First-principles data

Sr2TiSnO6 (100) surface [I4/m], 5.6 Å film by CHGNet 0.3.0 (machine-learned potential) → surface energy 0.72 J/m²
Zr4AlPb (11-20) surface [P-6m2], 7.5 Å film by GGA-PBEsol → work function 4.21 eV